Computed values

Be3Te4Zn in I-42m, no. 121, point defect H(i) by the study of a defect (r²SCAN, against HSE06's band edges) → defect formation energy (DFE) with EF at the center of the band gap, under defect-favoring growth conditions 1.67 eV
BCNa in P-6m2, no. 187, point defect H(i) by the study of a defect (r²SCAN, against HSE06's band edges) → defect formation energy (DFE) with EF at the center of the band gap, under defect-favoring growth conditions 2.10 eV
BO6Sc3 in Pnma, no. 62, point defect H(i) by the study of a defect (r²SCAN, against HSE06's band edges) → defect formation energy (DFE) with EF at the center of the band gap, under defect-favoring growth conditions 0.44 eV
monoclinic calcium gallate, point defect H(i) by the study of a defect (r²SCAN, against HSE06's band edges) → defect formation energy (DFE) with EF at the center of the band gap, under defect-favoring growth conditions 0.20 eV
Ac3AlTe6 in Cmc21, no. 36, point defect Sb(Te) by the study of a defect (r²SCAN, against HSE06's band edges, with one trapped carrier's self-interaction removed) → defect formation energy (DFE) with EF at the center of the band gap, under defect-favoring growth conditions 0.98 eV
Cu3Cd2Al3Te6Se2 in P2, interstitial H by the study of a defect (r²SCAN, against HSE06's band edges) → defect formation energy (DFE) with EF at the center of the band gap, under defect-favoring growth conditions 1.67 eV
Cu4Ga3AlTe8 in P-4, interstitial H by the study of a defect (r²SCAN+rVV10, against HSE06's band edges) → defect formation energy (DFE) with EF at the center of the band gap, under defect-favoring growth conditions 1.83 eV
BaSe (barium selenide) in P63/mmc, no. 194, point defect K(Ba) by the study of a defect (r²SCAN, against HSE06's band edges, with one trapped carrier's self-interaction removed) → defect formation energy (DFE) with EF at the center of the band gap, under defect-favoring growth conditions -0.35 eV
In2MgSb2Te in Cmc21, no. 36, point defect H(i) by the study of a defect (r²SCAN+rVV10, against HSE06's band edges) → defect formation energy (DFE) with EF at the center of the band gap, under defect-favoring growth conditions 1.70 eV
LaTe2Tl in R-3m, no. 166, point defect H(i) by the study of a defect (r²SCAN, against HSE06's band edges) → defect formation energy (DFE) with EF at the center of the band gap, under defect-favoring growth conditions 1.17 eV
Ba3Sc4O9 in R-3, Mg on Sc's site by the study of a defect (r²SCAN, against HSE06's band edges, with one trapped carrier's self-interaction removed) → defect formation energy (DFE) with EF at the center of the band gap, under defect-favoring growth conditions -0.55 eV
CdHgSeTe in R3m, no. 160, point defect H(i) by the study of a defect (r²SCAN, against HSE06's band edges) → defect formation energy (DFE) with EF at the center of the band gap, under defect-favoring growth conditions 1.10 eV
Cu2HfTe4Zn in I-4, no. 82, point defect H(i) by the study of a defect (r²SCAN, against HSE06's band edges) → defect formation energy (DFE) with EF at the center of the band gap, under defect-favoring growth conditions 1.43 eV
YAl3O6 in C2/c, interstitial Cl by the study of a defect (r²SCAN, against HSE06's band edges, with one trapped carrier's self-interaction removed) → defect formation energy (DFE) with EF at the center of the band gap, under defect-favoring growth conditions 4.54 eV, chlorine interstitial defect formation energy relative to the pure element, with the Fermi level at midgap 3.34 eV
FO4Sc3 in Pnma, no. 62, point defect H(i) by the study of a defect (r²SCAN, against HSE06's band edges) → defect formation energy (DFE) with EF at the center of the band gap, under defect-favoring growth conditions 0.69 eV
GaI in Cmcm, interstitial H by the study of a defect (r²SCAN, against HSE06's band edges) → defect formation energy (DFE) with EF at the center of the band gap, under defect-favoring growth conditions 1.07 eV
InBr in Cmcm, interstitial H by the study of a defect (r²SCAN, against HSE06's band edges) → defect formation energy (DFE) with EF at the center of the band gap, under defect-favoring growth conditions 1.68 eV
Al2Cu2SeTe3 in Pmn21, no. 31, point defect H(i) by the study of a defect (r²SCAN+rVV10, against HSE06's band edges) → defect formation energy (DFE) with EF at the center of the band gap, under defect-favoring growth conditions 1.23 eV
AgBa3CdF3S3 in Pmmn, no. 59, point defect O(F) by the study of a defect (r²SCAN, against HSE06's band edges, with one trapped carrier's self-interaction removed) → defect formation energy (DFE) with EF at the center of the band gap, under defect-favoring growth conditions 1.03 eV
Si2BP in I-42d, interstitial H by the study of a defect (r²SCAN, against HSE06's band edges) → defect formation energy (DFE) with EF at the center of the band gap, under defect-favoring growth conditions 1.76 eV
YScS3 in R3c, Mg on Sc's site by the study of a defect (r²SCAN, against HSE06's band edges) → defect formation energy (DFE) with EF at the center of the band gap, under defect-favoring growth conditions 0.06 eV
BeMgTe2 in Pna21, no. 33, point defect Sb(Te) by the study of a defect (r²SCAN+rVV10, against HSE06's band edges) → defect formation energy (DFE) with EF at the center of the band gap, under defect-favoring growth conditions 0.60 eV
Al2O7Si2 in C2/c, no. 15, point defect F(i) by the study of a defect (r²SCAN, against HSE06's band edges) → defect formation energy (DFE) with EF at the center of the band gap, under defect-favoring growth conditions 1.61 eV, fluorine interstitial defect formation energy relative to the pure element, with the Fermi level at midgap -1.54 eV
FGa3O4 in Pnnm, no. 58, point defect H(i) by the study of a defect (r²SCAN, against HSE06's band edges) → defect formation energy (DFE) with EF at the center of the band gap, under defect-favoring growth conditions -0.16 eV
Ag5Li7O20Sc4Sn4 in C2/m, no. 12, point defect Pd(Ag) by the study of a defect (r²SCAN+rVV10, against HSE06's band edges) → defect formation energy (DFE) with EF at the center of the band gap, under defect-favoring growth conditions 1.38 eV
AsB4P3 in Pmn21, no. 31, point defect H(i) by the study of a defect (r²SCAN, against HSE06's band edges) → defect formation energy (DFE) with EF at the center of the band gap, under defect-favoring growth conditions 3.07 eV
BaS3Te in Pnma, no. 62, point defect Sb(Te) by the study of a defect (r²SCAN, against HSE06's band edges, with one trapped carrier's self-interaction removed) → defect formation energy (DFE) with EF at the center of the band gap, under defect-favoring growth conditions 0.35 eV
Bi3Sb2Br15 in Cmc21, Pb on Bi's site by the study of a defect (r²SCAN+rVV10, against HSE06's band edges, with one trapped carrier's self-interaction removed) → defect formation energy (DFE) with EF at the center of the band gap, under defect-favoring growth conditions 0.41 eV
Hf3O7Sn in Pca21, no. 29, point defect Sc(Hf) by the study of a defect (r²SCAN+rVV10, against HSE06's band edges) → defect formation energy (DFE) with EF at the center of the band gap, under defect-favoring growth conditions 0.22 eV
Ge in P43212, In on Ge's site by the study of a defect (r²SCAN, against HSE06's band edges) → defect formation energy (DFE) with EF at the center of the band gap, under defect-favoring growth conditions 0.49 eV
Be3CdS5Zn in P1, no. 1, point defect P(S) by the study of a defect (r²SCAN+rVV10, against HSE06's band edges, with one trapped carrier's self-interaction removed) → defect formation energy (DFE) with EF at the center of the band gap, under defect-favoring growth conditions 0.87 eV
NbO12ScSi3Zr in I41md, no. 109, point defect H(i) by the study of a defect (r²SCAN, against HSE06's band edges, with one trapped carrier's self-interaction removed) → defect formation energy (DFE) with EF at the center of the band gap, under defect-favoring growth conditions 0.02 eV